## InBP₂ (R3m)
GGA-PBE results
density: 4.204 g/cm³
mean distance to the nearest neighbour: 2.136 Å
lattice constant a: 3.683 Å
lattice constant c: 18.93 Å
mean distance from the In site to its 4 nearest neighbours: 2.475 Å

## ordered PtS₀.₅Se₁.₅ (P1̄)
PBE+D3(BJ) results
density: 9.493 g/cm³
mean distance to the nearest neighbour: 2.462 Å
lattice constant a: 6.069 Å
lattice constant b: 6.089 Å
lattice constant c: 7.441 Å